Relaxed structures from a DFT study of the reaction H2O2* → OOH* + H* on Ir(111) precovered with 7.8 Cl per nm²

They can include metastable forms and reference structures, such as a clean host or a free molecule. Learned potentials proposed many of the starting structures, and made any amorphous part.

A slab (Cl8Ir96), relaxed in rev-vdW-DF2 with the first 64 atoms held:
104
Lattice="10.9144 0 0 -5.4572 9.4522 0 0 0 27.5" pbc="T T F"
Ir 1.364 0.788 6
Ir 4.093 0.788 6
Ir 6.822 0.788 6
Ir 9.55 0.788 6
Ir 0 3.151 6
Ir 2.729 3.151 6
Ir 5.457 3.151 6
Ir 8.186 3.151 6
Ir -1.364 5.514 6
Ir 1.364 5.514 6
Ir 4.093 5.514 6
Ir 6.822 5.514 6
Ir -2.729 7.877 6
Ir 0 7.877 6
Ir 2.729 7.877 6
Ir 5.457 7.877 6
Ir 0 0 8.228
Ir 2.729 0 8.228
Ir 5.457 0 8.228
Ir 8.186 0 8.228
Ir -1.364 2.363 8.228
Ir 1.364 2.363 8.228
Ir 4.093 2.363 8.228
Ir 6.822 2.363 8.228
Ir -2.729 4.726 8.228
Ir 0 4.726 8.228
Ir 2.729 4.726 8.228
Ir 5.457 4.726 8.228
Ir -4.093 7.089 8.228
Ir -1.364 7.089 8.228
Ir 1.364 7.089 8.228
Ir 4.093 7.089 8.228
Ir 0 1.575 10.456
Ir 2.729 1.575 10.456
Ir 5.457 1.575 10.456
Ir 8.186 1.575 10.456
Ir -1.364 3.938 10.456
Ir 1.364 3.938 10.456
Ir 4.093 3.938 10.456
Ir 6.822 3.938 10.456
Ir -2.729 6.301 10.456
Ir 0 6.301 10.456
Ir 2.729 6.301 10.456
Ir 5.457 6.301 10.456
Ir -4.093 8.665 10.456
Ir -1.364 8.665 10.456
Ir 1.364 8.665 10.456
Ir 4.093 8.665 10.456
Ir 1.364 0.788 12.684
Ir 4.093 0.788 12.684
Ir 6.822 0.788 12.684
Ir 9.55 0.788 12.684
Ir 0 3.151 12.684
Ir 2.729 3.151 12.684
Ir 5.457 3.151 12.684
Ir 8.186 3.151 12.684
Ir -1.364 5.514 12.684
Ir 1.364 5.514 12.684
Ir 4.093 5.514 12.684
Ir 6.822 5.514 12.684
Ir -2.729 7.877 12.684
Ir 0 7.877 12.684
Ir 2.729 7.877 12.684
Ir 5.457 7.877 12.684
Ir 0.009 0.008 14.943
Ir 2.728 0.004 14.873
Ir 5.465 0.001 14.911
Ir 1.367 2.359 14.943
Ir 4.11 2.378 14.891
Ir 0.007 4.721 14.934
Ir 2.731 4.722 14.858
Ir 5.467 4.726 14.948
Ir 8.18 4.722 14.938
Ir -1.357 7.078 14.881
Ir 1.374 7.091 14.874
Ir 4.094 7.094 14.877
Ir 6.815 7.079 14.88
Ir 8.189 0.002 14.963
Ir 9.549 2.341 14.954
Ir 6.835 2.36 14.972
Ir 2.732 6.291 17.009
Ir -4.073 8.67 17.045
Ir -1.354 8.652 17.007
Ir 2.759 1.574 17.076
Ir 5.456 1.584 17.097
Ir -1.349 3.946 17.081
Ir 1.359 3.947 17.093
Ir 4.081 3.964 17.064
Ir -2.709 6.266 17.077
Ir 0.016 6.278 17.103
Ir 5.44 6.306 17.084
Ir 1.372 8.63 17.093
Ir 4.1 8.643 17.099
Ir 0.032 1.576 17.161
Ir 8.188 1.556 17.176
Ir 6.833 3.956 17.16
Cl -2.805 7.796 18.996
Cl 4.162 1.409 19.131
Cl 2.699 4.433 19.087
Cl 0.678 7.453 19.146
Cl 4.683 7.457 19.14
Cl 7.994 1.219 19.441
Cl 0.326 1.585 19.448
Cl 6.748 4.246 19.449
